{"formula": "underdense amorphous InGaZnO4 of density 5.24 g/cm³", "case": "O atom (neighbours Zn at 1.95 Å (which has 4 O), In at 2.05 Å (5 O), In at 2.07 Å (5 O)), undefected host, quenched structure no. 1, broadening width 1 eV, energies corrected to reproduce the experimental peak in ZnO", "xc": "r2SCAN with a full core hole", "remark": "not checked against measurements; a learned potential made the glass", "cross section at the 1st of 3 maxima in the O K-edge NEXAFS spectrum [Mb]": 0.99, "O K-edge absorption cross section at the 2nd of 3 peaks [Mb]": 0.75, "O K-edge absorption cross section at the 3rd of 3 peaks [Mb]": 0.73}